Ba4SrAu2S2O6 [C2/m] by MACE-MPA-0 (machine-learned potential) (remark: doubtful: the cell and its end members may not have kept one structure) => energy of mixing from Ba4SrAu2O8 and Ba4SrAu2S8 in the I4/mmm structure 21.17 meV/atom